Calculated properties

Formula, System, Method, Remark, Cl 2p3/2 core-electron binding energy shift (ΔCEBE) relative to Cl bound to Si in an isolated SiCl4 molecule [eV], "Cl 2p3/2 binding-energy shift excluding final-state relaxation, relative to Cl bound to Si in gaseous SiCl4 [eV]", Final-state contribution to the Cl 2p3/2 core-level shift relative to Cl bonded to Si in gas-phase SiCl4 [eV]
"hydroxylated monoclinic HfO2(001), with 7.6 bridging OH per nm²", "Cl atom (bonded to Si; one of 2 alike) of intact adsorbed SiCl4, coverage 0.95 per nm²", r²SCAN ΔSCF on r²SCAN+rVV10 geometries, not checked against measurements, -1.79, -0.56, -1.23